Compound	Space group	Case	Method	Result
trigonal Sr3Mg3Pt5TiO18	P312	-	HSE	calculated band gap 3.83 eV
TiNiZn2	F-43m	-	r²SCAN	root-mean-square Fermi velocity 3.12 10⁵ m/s; plasma frequency along a 2.89 eV; plasma frequency along b 2.89 eV; plasma frequency along c 2.89 eV
tetragonal BeGa2O4	I-42d	-	r2SCAN, at 300 K with vibrations	volume at 300 K with vibrations by r2SCAN 10.13 Å³ per atom
monoclinic K2SnSi3O9·H2O	P21/c	-	r2SCAN, without spin-orbit coupling, over all directions	mean electron mass 0.50 m_e
orthorhombic Ba6Pt2TlBi	Amm2	-	r2SCAN+rVV10	net moment 0.00 μB/atom
orthorhombic Hf3CO4	Cmcm	temperature: 300, mass of: Hf, mass: 45.0	Boltzmann equation in r2SCAN, with Hf's mass set to 45	mean lattice thermal conductivity at 300 K by the Boltzmann equation in r2SCAN, with one element's mass changed 17.27 W/(m K); lattice thermal conductivity in its best direction at 300 K by the Boltzmann equation in r2SCAN, with one element's mass changed 18.67 W/(m K); lattice thermal conductivity in its worst direction at 300 K by the Boltzmann equation in r2SCAN, with one element's mass changed 15.41 W/(m K); ratio of the best direction's lattice thermal conductivity to the worst's at 300 K by the Boltzmann equation in r2SCAN, with one element's mass changed 1.21; mean lattice thermal conductivity with one isotope of each element at 300 K by the Boltzmann equation in r2SCAN, with one element's mass changed 17.30 W/(m K); mean width of the phonons, as a share of their frequency, at 300 K by the Boltzmann equation in r2SCAN, with one element's mass changed 1.10 %
rhombohedral ScInSe3	R3m	-	HSE	energy of formation -1.27 eV/atom
monoclinic K2SrSnSeS3	Cc	-	r²SCAN	energy of formation -1.41 eV/atom
monoclinic Si7As5	P2/m	-	r²SCAN	volume 23.9 Å³/atom
cubic Sc3TiRh4SbTe3	P-43m	gap: HSE06, wavelength: 365, period: 100, width: 30, height: 150	r2SCAN with the gap of HSE06, with independent particles	film's refractive index n at 365 nm 3.36; film's extinction coefficient k at 365 nm 2.50
orthorhombic Mg2PdAgGeSb	Pmm2	-	r2SCAN+rVV10, for the best-conducting or the mean polarisation	energy of the lowest plasmon for the best-conducting or the mean polarisation 2.17 eV
trigonal CoCrWO6	P312	-	r²SCAN	density 7.53 g/cm³; energy above competing phases 54 meV/atom; cohesive energy 5.72 eV/atom